DFT results

polar orthorhombic (Pca21) HfO2 with Lu on 3.12% of the cation sites and Nb on 3.12% of the cation sites, stress-free, one quasi-random Hf30LuNbO64 cell, single domain, axis 1 the long one and 3 along the polarization as counted from fluorite
functional: r²SCAN+rVV10
remark: not checked against measurements
elastic constant C11: 402 GPa
elastic constant C22: 414 GPa
elastic constant C33: 401 GPa
elastic constant C23: 133 GPa
elastic constant C13: 117 GPa
elastic constant C12: 155 GPa

wz-Al0.67Sc0.33N:Zn,Hf with 2.08% Zn and 2.08% Hf as percentages of all cation sites, fully relaxed, single Al30Sc16HfZnN48 SQS, single domain
functional: r2SCAN
remark: not checked against measurements
elastic constant C11: 305 GPa
elastic constant C12: 148 GPa
elastic constant C13: 131 GPa
elastic constant C33: 206 GPa
elastic constant C44: 100 GPa

polar orthorhombic (Pca21) Hf0.5Zr0.5O2 with Y on 3.12% of the cation sites and Ta on 3.12% of the cation sites, stress-free, one quasi-random Hf15Zr15YTaO64 cell, single domain, axis 1 the long one and 3 along the polarization as counted from fluorite
functional: PBEsol
remark: not checked against measurements
elastic constant C11: 370 GPa
elastic constant C22: 384 GPa
elastic constant C33: 371 GPa
elastic constant C23: 128 GPa
elastic constant C13: 113 GPa
elastic constant C12: 147 GPa

polar orthorhombic (Pca21) HfO2 with La on 6.25% of the cation sites, compensating vacancies on 1.56% of the O sites and uncompensated vacancies on 1.56% of the O sites, stress-free, one quasi-random Hf30La2O62 cell, single domain, axis 1 the long one and 3 along the polarization as counted from fluorite
functional: HSE06
remark: not checked against measurements
elastic constant C11: 336 GPa
elastic constant C22: 380 GPa
elastic constant C33: 377 GPa
elastic constant C23: 123 GPa
elastic constant C13: 97 GPa
elastic constant C12: 128 GPa

wz-GaN:Sr,Si with 4.17% Sr and 4.17% Si as percentages of all cation sites, fully relaxed, single Ga44Sr2Si2N48 SQS, single domain
functional: LDA
remark: not checked against measurements
elastic constant C11: 337 GPa
elastic constant C12: 134 GPa
elastic constant C13: 105 GPa
elastic constant C33: 376 GPa
elastic constant C44: 88 GPa

polar o-phase (Pca21) ZrO2 containing uncompensated O vacancies at a site concentration of 6.25%, σ = 0, Zr32O60 simulation cell, monodomain, direction 1 = longest axis, direction 3 = +P defined from the fluorite structure
functional: HSE06
remark: not checked against measurements
elastic constant C11: 348 GPa
elastic constant C22: 371 GPa
elastic constant C33: 327 GPa
elastic constant C23: 116 GPa
elastic constant C13: 100 GPa
elastic constant C12: 140 GPa

Sc-substituted wurtzite GaN (16.7% cation-site substitution), single-domain (0001) epitaxial film, -2% biaxial strain, alloy modeled by one Ga40Sc8N48 SQS
functional: LDA
remark: not checked against measurements
elastic constant C11: 342 GPa
elastic constant C12: 166 GPa
elastic constant C13: 130 GPa
elastic constant C33: 361 GPa
elastic constant C44: 75 GPa

polar o-HfO2 with 6.25% of the cations replaced by Sc and 1.56% of the O sites left vacant as compensation, (001) film, -1% biaxial strain, Hf30Sc2O63 SQS cell, single domain, axis 1 = long axis, axis 3 ∥ P (fluorite reference)
functional: r²SCAN+rVV10
remark: not checked against measurements
elastic constant C11: 433 GPa
elastic constant C22: 413 GPa
elastic constant C33: 422 GPa
elastic constant C23: 144 GPa
elastic constant C13: 134 GPa
elastic constant C12: 181 GPa

polar orthorhombic (Pca21) Hf0.5Zr0.5O2 with Gd on 12.5% of the cation sites, Ti on 6.25% of the cation sites and compensating vacancies on 3.12% of the O sites, stress-free, one quasi-random Hf13Zr13Gd4Ti2O62 cell, single domain, axis 1 the long one and 3 along the polarization as counted from fluorite
functional: r²SCAN+rVV10
remark: not checked against measurements; the polar phase is strongly distorted
elastic constant C11: 349 GPa
elastic constant C22: 386 GPa
elastic constant C33: 382 GPa
elastic constant C23: 130 GPa
elastic constant C13: 112 GPa
elastic constant C12: 143 GPa

Pca2₁ ZrO2 with Y on 12.5% and W on 6.25% of the cation sites, σ = 0, Zr26Y4W2O64 SQS (one configuration), monodomain, direction 1 = longest axis, direction 3 = +P defined from the fluorite structure
functional: HSE06
remark: not checked against measurements
elastic constant C11: 277 GPa
elastic constant C22: 355 GPa
elastic constant C33: 362 GPa
elastic constant C23: 117 GPa
elastic constant C13: 78 GPa
elastic constant C12: 104 GPa

wz-GaN:Zn,Zr with 8.33% Zn and 8.33% Zr as percentages of all cation sites, fully relaxed, single Ga40Zn4Zr4N48 SQS, single domain
functional: HSE06
remark: not checked against measurements
elastic constant C11: 330 GPa
elastic constant C12: 135 GPa
elastic constant C13: 106 GPa
elastic constant C33: 331 GPa
elastic constant C44: 88 GPa

wz-GaN:Zn,W with 12.5% Zn and 4.17% W as percentages of all cation sites, fully relaxed, single Ga40Zn6W2N48 SQS, single domain
functional: r2SCAN
remark: not checked against measurements
elastic constant C11: 327 GPa
elastic constant C12: 128 GPa
elastic constant C13: 95 GPa
elastic constant C33: 343 GPa
elastic constant C44: 86 GPa

polar o-Hf0.25Zr0.75O2 with 6.25% of the cations replaced by Ba and 3.12% of the O sites left vacant as compensation, σ = 0, Zr23Hf7Ba2O62 SQS (one configuration), monodomain, direction 1 = longest axis, direction 3 = +P defined from the fluorite structure
functional: r2SCAN
remark: not checked against measurements
elastic constant C11: 321 GPa
elastic constant C22: 315 GPa
elastic constant C33: 331 GPa
elastic constant C23: 103 GPa
elastic constant C13: 92 GPa
elastic constant C12: 113 GPa

Gd-substituted wurtzite Ga0.75Sc0.25N (4.17% cation-site substitution), fully relaxed, single Ga34Sc12Gd2N48 SQS, single domain
functional: PBEsol
remark: not checked against measurements
elastic constant C11: 271 GPa
elastic constant C12: 135 GPa
elastic constant C13: 116 GPa
elastic constant C33: 234 GPa
elastic constant C44: 71 GPa

Mg-doped polar orthorhombic (Pca2_1) Hf0.5Zr0.5O2 with Mg on 3.12% of cation sites, compensating vacancies on 1.56% and uncompensated vacancies on 3.12% of the O sites, σ = 0, Zr16Hf15MgO61 SQS (one configuration), monodomain, direction 1 = longest axis, direction 3 = +P defined from the fluorite structure
functional: r²SCAN+rVV10
remark: not checked against measurements
elastic constant C11: 358 GPa
elastic constant C22: 383 GPa
elastic constant C33: 376 GPa
elastic constant C23: 126 GPa
elastic constant C13: 111 GPa
elastic constant C12: 141 GPa

polar o-HfO2 with 6.25% of the cations replaced by Bi and 1.56% of the O sites left vacant as compensation, σ = 0, Hf30Bi2O63 SQS (one configuration), monodomain, direction 1 = longest axis, direction 3 = +P defined from the fluorite structure
functional: HSE06
remark: not checked against measurements
elastic constant C11: 336 GPa
elastic constant C22: 383 GPa
elastic constant C33: 385 GPa
elastic constant C23: 125 GPa
elastic constant C13: 96 GPa
elastic constant C12: 128 GPa

B-substituted wurtzite Ga0.75Sc0.25N (4.17% cation-site substitution), fully relaxed, single Ga34Sc12B2N48 SQS, single domain
functional: r²SCAN+rVV10
remark: not checked against measurements
elastic constant C11: 307 GPa
elastic constant C12: 146 GPa
elastic constant C13: 123 GPa
elastic constant C33: 269 GPa
elastic constant C44: 84 GPa

polar o-Hf0.75Zr0.25O2 with 6.25% of the cations replaced by Ga and 1.56% of the O sites left vacant as compensation, σ = 0, Hf23Zr7Ga2O63 SQS (one configuration), monodomain, direction 1 = longest axis, direction 3 = +P defined from the fluorite structure
functional: PBEsol
remark: not checked against measurements
elastic constant C11: 336 GPa
elastic constant C22: 376 GPa
elastic constant C33: 384 GPa
elastic constant C23: 129 GPa
elastic constant C13: 106 GPa
elastic constant C12: 132 GPa

wz-AlN:Li,Ti with 8.33% Li and 16.7% Ti as percentages of all cation sites, fully relaxed, single Al36Ti8Li4N48 SQS, single domain
functional: PBEsol
remark: not checked against measurements
elastic constant C11: 310 GPa
elastic constant C12: 131 GPa
elastic constant C13: 115 GPa
elastic constant C33: 231 GPa
elastic constant C44: 94 GPa

wurtzite GaN with Mg on 16.7% of the cation sites and Ta on 8.33% of the cation sites, stress-free, one quasi-random Ga36Mg8Ta4N48 cell, single domain
functional: r2SCAN
remark: not checked against measurements
elastic constant C11: 307 GPa
elastic constant C12: 124 GPa
elastic constant C13: 99 GPa
elastic constant C33: 309 GPa
elastic constant C44: 83 GPa

polar o-Hf0.5Zr0.5O2 with 3.12% of the cations replaced by Ca and 1.56% of the O sites left vacant as compensation, (001) film, -1% biaxial strain, Zr16Hf15CaO63 SQS cell, single domain, axis 1 = long axis, axis 3 ∥ P (fluorite reference)
functional: PBEsol
remark: not checked against measurements
elastic constant C11: 396 GPa
elastic constant C22: 378 GPa
elastic constant C33: 387 GPa
elastic constant C23: 136 GPa
elastic constant C13: 131 GPa
elastic constant C12: 171 GPa

polar o-HfO2 with 6.25% of the cations replaced by Y and 1.56% of the O sites left vacant as compensation, (111) film, -1% biaxial strain, Hf30Y2O63 SQS cell, single domain, axis 1 = long axis, axis 3 ∥ P (fluorite reference)
functional: PBEsol
remark: not checked against measurements
elastic constant C11: 393 GPa
elastic constant C22: 388 GPa
elastic constant C33: 384 GPa
elastic constant C23: 134 GPa
elastic constant C13: 130 GPa
elastic constant C12: 163 GPa

wurtzite GaN with Sc on 50% of the cation sites, (0001) film at -1% biaxial strain, one quasi-random Ga24Sc24N48 cell, single domain
functional: r²SCAN+rVV10
remark: not checked against measurements
elastic constant C11: 270 GPa
elastic constant C12: 153 GPa
elastic constant C13: 133 GPa
elastic constant C33: 175 GPa
elastic constant C44: 76 GPa

Y-substituted wurtzite AlN (41.7% cation-site substitution), fully relaxed, single Al28Y20N48 SQS, single domain
functional: PBEsol
remark: not checked against measurements
elastic constant C11: 222 GPa
elastic constant C12: 123 GPa
elastic constant C13: 120 GPa
elastic constant C33: 179 GPa
elastic constant C44: 68 GPa

wurtzite GaN with Zn on 16.7% of the cation sites and Ti on 16.7% of the cation sites, (0001) film at 0% biaxial strain, one quasi-random Ga32Zn8Ti8N48 cell, single domain
functional: LDA
remark: not checked against measurements
elastic constant C11: 317 GPa
elastic constant C12: 143 GPa
elastic constant C13: 120 GPa
elastic constant C33: 324 GPa
elastic constant C44: 78 GPa

polar o-HfO2 with 6.25% of the cations replaced by Ce, (111) film, -3% biaxial strain, Hf30Ce2O64 SQS cell, single domain, axis 1 = long axis, axis 3 ∥ P (fluorite reference)
functional: PBEsol
remark: not checked against measurements
elastic constant C11: 433 GPa
elastic constant C22: 412 GPa
elastic constant C33: 390 GPa
elastic constant C23: 149 GPa
elastic constant C13: 152 GPa
elastic constant C12: 189 GPa

wz-AlN:Ca,Zr with 16.7% Ca and 16.7% Zr as percentages of all cation sites, single-domain (0001) epitaxial film, +2% biaxial strain, alloy modeled by one Al32Ca8Zr8N48 SQS
functional: r2SCAN
remark: not checked against measurements
elastic constant C11: 250 GPa
elastic constant C12: 115 GPa
elastic constant C13: 106 GPa
elastic constant C33: 188 GPa
elastic constant C44: 91 GPa

wurtzite Al0.67Sc0.33N with Zn on 8.33% of the cation sites and Si on 8.33% of the cation sites, stress-free, one quasi-random Al24Sc16Si4Zn4N48 cell, single domain
functional: HSE06
remark: not checked against measurements
elastic constant C11: 303 GPa
elastic constant C12: 144 GPa
elastic constant C13: 130 GPa
elastic constant C33: 207 GPa
elastic constant C44: 96 GPa

ZrO2 in the polar orthorhombic Pca2_1 structure with Ge replacing 6.25% of the cations, the dopants filling adjacent (001) cation planes of the polar phase in turn, σ = 0, Zr30Ge2O64 simulation cell, monodomain, direction 1 = longest axis, direction 3 = +P defined from the fluorite structure
functional: HSE06
remark: not checked against measurements
elastic constant C11: 274 GPa
elastic constant C22: 382 GPa
elastic constant C33: 399 GPa
elastic constant C23: 136 GPa
elastic constant C13: 85 GPa
elastic constant C12: 113 GPa

Be-doped wurtzite Al0.67Sc0.33N with 12.5% cation substitution and compensating N vacancies on 4.17% of N sites, fully relaxed, single Al26Sc16Be6N46 SQS, single domain
functional: PBEsol
remark: not checked against measurements
elastic constant C11: 256 GPa
elastic constant C12: 138 GPa
elastic constant C13: 119 GPa
elastic constant C33: 155 GPa
elastic constant C44: 92 GPa

wz-Al0.75Sc0.25N:Mg,Si with 2.08% Mg and 2.08% Si as percentages of all cation sites, fully relaxed, single Al34Sc12SiMgN48 SQS, single domain
functional: PBEsol
remark: not checked against measurements
elastic constant C11: 309 GPa
elastic constant C12: 143 GPa
elastic constant C13: 127 GPa
elastic constant C33: 227 GPa
elastic constant C44: 97 GPa

wz-AlN:Mg,Hf with 16.7% Mg and 16.7% Hf as percentages of all cation sites, single-domain (0001) epitaxial film, -2% biaxial strain, alloy modeled by one Al32Mg8Hf8N48 SQS
functional: PBEsol
remark: not checked against measurements
elastic constant C11: 310 GPa
elastic constant C12: 150 GPa
elastic constant C13: 121 GPa
elastic constant C33: 262 GPa
elastic constant C44: 79 GPa